Task: estimate the r2SCAN ΔSCF on r2SCAN+rVV10 geometries result for a surface W atom (bonded to 10 W, and to O of the adsorbate; 0.1 Å above the adsorbate-free surface's top heavy atom; one of 2 alike) beside intact adsorbed acetylacetone (enol) on clean W(110) (0.88 nm⁻² coverage) (remark: its lab check passed, but had no case like this).
Answer: W 4f7/2 binding energy (referenced to the Fermi level, calibrated to one measured line) 31.41 eV, W 4f7/2 BE shift from the substrate signal 0.02 eV, W 4f7/2 core-level shift excluding final-state screening, relative to the same line of the substrate 0.19 eV and relaxation contribution to the W 4f7/2 chemical shift with respect to the substrate peak -0.17 eV